Formula; Space group; System; Theory; Computed band gap [eV]; experiment
AgF4H2Li; #10; -; HSE06@PBE; 4.51; -
magnesium silicon nitride (MgSiN2); #156; -; PBEsol; 1.53; MgSiN2 (Pna21): band gap = 5.6 eV (X-ray emission and absorption)
SiGe; Pmma; -; HSE06@PBE; 0.84; Si0.5Ge0.5 (alloy, amorphous): optical gap = 1.43 eV (film, hydrogenated a-Si,Ge:H, about 50 at.% Ge, magnetron sputtered, Tauc plot)
LiNbO3-type lithium metatantalate (11-20) surface; -; film 5.1 angstroms in thickness; PBE; 3.82; bulk LiTaO3 (R3c): band gap = 4.7 eV